{"compound": "amorphous SiO2 with 1.4 free OH per nm²", "system": "one impact of a neutral 35 eV Ar atom, incident along the normal, on a line that passes 0.34 Å from O 0.6 Å below the top and 1.46 Å from Si 1.2 Å below the top, slab at 0 K, depths below the host's highest atom, negative above it", "method": "r2SCAN molecular dynamics", "remark": "one trajectory, not a mean; a learned potential made the glass", "projectile depth in the 1 fs snapshot [Å]": -2.67, "projectile depth in the 6 fs snapshot [Å]": -2.02, "projectile depth in the 11 fs snapshot [Å]": -1.38, "projectile depth in the 16.5 fs snapshot [Å]": -0.74, "projectile depth in the 17.8 fs snapshot [Å]": -0.61, "projectile depth in the 25.4 fs snapshot [Å]": -0.08}
{"compound": "Si(111), with one H on each top Si atom, after 5.2 exchanges per nm² of H for F", "system": "one impact of a neutral 25 eV Ar atom, incident along the normal, aimed at a point 0.1 Å from the highest Si atom, on a line that passes 0.10 Å from H 1.5 Å above the top and 0.10 Å from Si at the top, slab at 0 K, depths below the host's highest atom, negative above it", "method": "r2SCAN molecular dynamics", "remark": "one trajectory, not a mean", "projectile depth in the 1.2 fs snapshot [Å]": -4.42, "projectile depth in the 7.1 fs snapshot [Å]": -3.78, "projectile depth in the 13 fs snapshot [Å]": -3.13, "projectile depth in the 19 fs snapshot [Å]": -2.51, "projectile depth in the 22.2 fs snapshot [Å]": -2.21, "projectile depth in the 26.6 fs snapshot [Å]": -1.87}
{"compound": "single-layer WS₂ nanosheet", "system": "one impact of a neutral 25 eV Ar atom, θ = 0°, impact parameters 0.49 Å to the topmost S and 1.42 Å to W 1.6 Å below the top, T = 0 K, depth z positive into the slab from the highest host atom, z < 0 above it", "method": "r2SCAN molecular dynamics", "remark": "one trajectory, not a mean", "projectile depth in the 51.5 fs snapshot [Å]": -0.82, "projectile depth in the 70.4 fs snapshot [Å]": -1.33, "projectile depth in the 85.4 fs snapshot [Å]": -1.98, "projectile depth in the 99 fs snapshot [Å]": -2.62, "projectile depth in the 112.3 fs snapshot [Å]": -3.26}
{"compound": "bare W(100) surface", "system": "one impact of a neutral 25 eV He atom, normal impact, in-plane distance from the aim point 0.55 Å for outermost-layer W and 1.49 Å for W at depth 1.5 Å, sample at 0 K, depths referenced to the topmost host atom, negative outward", "method": "r2SCAN molecular dynamics", "remark": "one trajectory, not a mean", "projectile depth in the 13.1 fs snapshot [Å]": -1.04, "projectile depth in the 17.1 fs snapshot [Å]": -1.45, "projectile depth in the 22.9 fs snapshot [Å]": -2.12, "projectile depth in the 28.7 fs snapshot [Å]": -2.83, "projectile depth in the 32.5 fs snapshot [Å]": -3.31}
{"compound": "single-layer MoS₂ nanosheet", "system": "one impact of a neutral 50 eV Ar atom, impact at 75° to the surface normal on a slab at 0 K, incoming line at perpendicular distances of 1.74 and 1.81 Å from two uppermost S atoms, depth positive below the highest host atom and negative above", "method": "r2SCAN molecular dynamics", "remark": "one trajectory, not a mean", "projectile depth in the 26 fs snapshot [Å]": -2.50, "projectile depth in the 30.2 fs snapshot [Å]": -2.34, "projectile depth in the 44.6 fs snapshot [Å]": -1.91, "projectile depth in the 51.6 fs snapshot [Å]": -1.85, "projectile depth in the 77.8 fs snapshot [Å]": -2.10, "projectile depth in the 99.6 fs snapshot [Å]": -2.83}
{"compound": "Cl-terminated Si₀.₅Ge₀.₅(100)-(2×1) (one Cl per dimer atom)", "system": "one impact of a neutral 50 eV Kr atom, perpendicular incidence, path 0.53 Å from Cl lying 2.0 Å above the top and 1.22 Å from Ge lying at the top itself, slab temperature 0 K, at the time of largest force on the projectile", "method": "r2SCAN molecular dynamics", "remark": "the slab is thin for this impact; one trajectory, not a mean", "projectile depth d below the host's uppermost atom (d < 0 above it) [Å]": -3.20}